Task: estimate the r²SCAN result for MgHfB4 in P6/mmm, hexagonal.
Answer: phonon-limited resistivity at 300 K 7.2 μΩ cm

Task: estimate the DFT-LDA result for NiGeO3 in P2_1/c, monoclinic (compare: mixture).
Answer: volume in LDA 10.50 Å³ per atom, formation energy in LDA -1.432 eV per atom and largest moment on an atom in LDA 1.49 μB

Task: estimate the r²SCAN result for K2Ba5Sb3As in Cmcm, orthorhombic.
Answer: shear modulus 9 GPa and Young's modulus 23 GPa

Task: estimate the HSE result for Sr3PbHf4Ge4O20 in C2, monoclinic (temperature: 300).
Answer: share of the heat-carrying phonons' scattering that is by four-phonon collisions at 300 K by the Boltzmann equation in HSE06 21.9 % and free path beyond which half of the heat is carried at 300 K by the Boltzmann equation in HSE06 3.3 nm